Computed values

When [Bi(C<sub>2</sub>H<sub>3</sub>N<sub>3</sub>)(OH)(H<sub>2</sub>O)<sub>6</sub>]²⁺ in aqueous solution (dodecahedral, singlet, ligand bound by 1 ring N, protonated at ring N; ligand, in any protonation state: 1,2,4-triazole) is calculated with B3LYP-D4/C-PCM with 12 explicit outer waters, the mean bond length from Bi to the ligand's ring N is 2.443 Å, the mean bond length from Bi to hydroxide is 2.196 Å, the mean bond length from Bi to water is 2.694 Å, the number of hydrogen bonds donated to the outer waters is 14 and the number of hydrogen bonds accepted from the outer waters is 8.